- Sc2TiN [#71]: r2SCAN+rVV10 bulk modulus 109 GPa
- La16Ga16O47S [#44]: DFT-HSE06 computed band gap with spin-orbit coupling 4.67 eV, density 7.16 g/cm³, energy above competing phases 49 meV/atom
- (20-1) Sr2Pt2Al surface [#15]: RPA, on RPBE's structures adsorption energy of H in the RPA -0.87 eV
- Zr2ON2 [#12], Cr dopant on a Zr site: r2SCAN, against HSE06's band edges defect's donor level, below the conduction-band bottom 1.59 eV, defect's acceptor level, above the valence-band top 1.61 eV, defect's deepest level, from the nearer band edge 1.30 eV